DFT results

Al(N(CH3)2)2* → Al(N(CH3)2)* + N(CH3)2* on Al-terminated Ni2Al3(10-11) / r2SCAN+rVV10//rev-vdW-DF2 (remark: this method puts whole depositions too far uphill) / reaction energy relative to isolated adsorbed species, without coadsorbate interactions -0.09 eV
amorphous HfO2 on amorphous In3GaZn2O8, O atom (bonded to 1 Al at 1.88 Å, 1 Zn at 1.94 Å and 1 In at 2.11 Å; bonded to the added Al; 1.3 Å into the amorphous In3GaZn2O8 from the interface) at Al on In's site with added H (charge +1; 0.6 Å into the amorphous In3GaZn2O8 from the interface) in a stack / HSE06 ΔSCF (remark: atoms' shifts narrowly missed their lab check; one small model of the interface) / O 1s binding energy shift relative to the average inside the defect-free amorphous In3GaZn2O8 -0.08 eV
Ge monovacancy near the interface between HfO2 and Ge(001), 0.5 Å into the Ge from interface 1, the upper (001) face of Ge against HfO2, at a site bonded to 2 Ge + 2 O / DFT (r2SCAN) (remark: one site in one model; includes a wider rearrangement of the stack; not converged with the cell's size; the same calculation in HSE06 missed its lab check) / Hubbard U of the defect level, U_eff, with q = -1 as the middle charge state 0.91 eV / Hubbard U of the defect level, U_eff, with q = -2 as the middle charge state -0.53 eV / Hubbard U of the defect level, U_eff, with q = -3 as the middle charge state 0.23 eV
gas-phase electron-impact dipolar dissociation of MoCl5(C4H8O) to MoCl5⁻ + C4H8O⁺ + e⁻, thf: tetrahydrofuran / B2GP-PLYP-D3(BJ)//ωB97X-D3(BJ) (remark: not checked against measurements) / thermochemical threshold Eth(0 K) 6.32 eV
h-BN (P63/mmc), Si on B's site next to a vacancy of N, at the measured lattice, charge -1, spin 1/2, about C2 symmetry, nucleus: B with 2 N at 1.43 to 1.48 Å and 1 Si at 1.96 Å, 1.96 Å from the atom with the most spin, mean of 2 alike / DD-PBE0 on HSE06 geometries / ¹¹B Fermi contact term A_iso 26.4 MHz / A_dip(¹¹B) (A∥ = A_iso + 2A_dip) 12.1 MHz / CQ(¹¹B) 3.77 MHz / spin density integrated over the atom's Voronoi cell 0.157 electrons
initially bare Au(100), after adsorbing 11.9 S per nm², 1.34 nm² cell / r2SCAN+rVV10 (remark: a rebuilt layer, which a real surface needn't reach; from a provisional projection) / mean ICOHP before the modification step for the back bonds to gold that remain intact, at a lifted surface gold atom bonded to 2 of the added sulfur atoms -0.74 eV / average ICOHP of the intact back bonds to Au after modification, for a lifted surface Au atom bonded to 2 added S -0.46 eV
NH2-covered α-cristobalite SiO2(101) (coverage 4.9 nm⁻²), reaction N-H* + GaMe3 → N-GaMe2* + CH4 (first ligand exchange), 1.63 nm² cell / HSE06-D3(BJ)//r2SCAN+rVV10 (remark: not checked against measurements; the surface is metastable, as it has a lower form) / adsorption energy prior to reaction (negative values indicate binding) -1.15 eV / final-state energy with the by-product desorbed, referenced to the isolated reactants -1.12 eV / energy of reaction ΔEr at the most favourable site studied (reactants and products both separated) -1.36 eV / ΔE (separated reactants → adsorbed products, before desorption) -1.36 eV / E_des of the gas-phase product 0.24 eV
AlCpCl2 adsorbed on Al-terminated D023-ZrAl3(110) / rev-vdW-DF2 (remark: this method missed its lab check) / E_ads (negative if bound) -2.34 eV / formation energy relative to Al(s), CH4(g), HCl(g) and H2(g) 1.31 eV
SiO2-covered 4H-SiC(11-20), C atom (bonded to 4 Si at 1.86 to 1.90 Å; 3.2 Å from the defect's centre; 6.8 Å into the 4H-SiC from the other interface) at Si on C's site (charge 0; 6.8 Å into the 4H-SiC from the interface) in a stack / PBEsol ΔSCF on HSE06 geometries (remark: atoms' shifts narrowly missed their lab check; one small model of the interface) / shift in the carbon 1s core-electron binding energy from its mean inside the pristine 4H-SiC -0.01 eV / initial-state contribution to the C 1s core-level shift relative to the mean line position inside defect-free 4H-SiC 0.05 eV / final-state contribution to the C 1s core-level shift relative to the mean line inside defect-free 4H-SiC -0.06 eV
bare anatase TiO2(101), C atom (bonded to 3 H and Si; one of 3 alike) of intact adsorbed SiMe3Cl, coverage 0.86 per nm² / r2SCAN+rVV10 (remark: at best metastable, as a reacted form is lower) / C–H bond length 1.09 Å / C–Si bond length 1.86 Å / vertical distance above the highest heavy atom of the adsorbate-free surface 4.6 Å
polar o-Hf0.5Zr0.5O2 co-doped on the cation sublattice with Mg (3.12%) and Ta (6.25%), stress-free, one quasi-random Zr15Hf14Ta2MgO64 cell / hybrid DFT (HSE06) (remark: not checked against measurements) / lattice constant a 5.250 Å / unit-cell parameter b 5.030 Å / c-axis lattice parameter 5.063 Å
Al2O3 (amorphous) on Ga2O3(-201) (β phase), O atom (bonded to 3 Al at 1.78 to 1.93 Å; 2.3 Å from the defect's centre; 4.6 Å into the amorphous Al2O3 from the other interface) at an O vacancy (charge 0; 5.4 Å into the amorphous Al2O3 from the interface) in a stack / HSE06 ΔSCF (remark: atoms' shifts narrowly missed their lab check; one small model of the interface; the glass has partly ordered; includes this model's interface dipole) / EB shift of O 1s referenced to the mean line in β-Ga2O3 without the defect -0.57 eV
zinc-blende GaSb (F-43m), W on Ga's site, charge +1, 2 unpaired electrons, no free-carrier scattering / r2SCAN + T-matrix and Boltzmann transport (remark: this method missed its lab check on dopants that give free carriers; the defect's scattering is probably a little low; leaves out scattering by the defect's spin or reorientation) / lattice contribution to the thermal conductivity at 300 K with 1 × 10¹⁷ defects per cm³ 36.2 W/mK / kL (300 K, defect conc. 1e18 cm⁻³) 35.7 W/mK / lattice thermal conductivity (LTC) with 1 × 10^19 defects/cm^3 at T = 300 K 32.0 W/mK / κL at 300 K with 1 × 10²⁰ defects/cm³ 19.2 W/mK / κph (T = 300 K, n_def = 1 × 10²¹ cm⁻³) 7.21 W/mK
Al2O3 (amorphous, bare surface), surface O atom (bonded to Al, and to C of the adsorbate; 0.6 Å above the adsorbate-free surface's top heavy atom) beside reacted CF2 (split into CF (on Al and O) and F (on Al)), coverage 0.90 per nm² / HSE06 ΔSCF on r2SCAN+rVV10 geometries (remark: its lab check passed, but had no case like this; one small patch, and a learned potential made the glass; other products may be lower; less sure, as electrons probably drifted into a level that the hole pulls down) / O 1s binding energy (referenced to the vacuum level of the adsorbate-free surface, calibrated to one measured line) 539.67 eV / O 1s core-level shift with respect to the substrate line 2.85 eV
surface reaction ScI3(ads) → ScI2(ads) + I(ads) on Al/Sc-terminated Al3Sc(111) with 10.3 Sc adatoms per nm², 1.16 nm² cell / harmonic transition-state theory on RPBE//rev-vdW-DF2 (remark: an adsorbed state may be short-lived; it may split as it lands; the saddle has no imaginary mode on a rigid slab; may include the slab's own magnetism; may be too fast, as any rise to the separated fragments isn't counted) / log10(k1/s⁻¹), forward step, T = 200 °C 7.7 / log10(k1/s⁻¹), forward step, T = 300 °C 8.6 / log10(k1/s⁻¹), forward step, T = 400 °C 9.2
Si0.5Ge0.5(100) with OH-terminated Si and H-terminated Ge on every dimer, on alternate sides of the row, reaction O-H* + AlMe3 → O-AlMe2* + CH4 (first ligand exchange), 1.22 nm² cell / HSE06-D3(BJ)//r2SCAN+rVV10 (remark: not checked against measurements; one random arrangement of the alloy) / adsorption energy prior to reaction, negative for binding -1.45 eV / energy change on going from the separated reactants to the separated products -2.16 eV / reaction energy ΔE, separated reactants → adsorbed products (before desorption) -2.32 eV / desorption energy of the gas-phase product 0.16 eV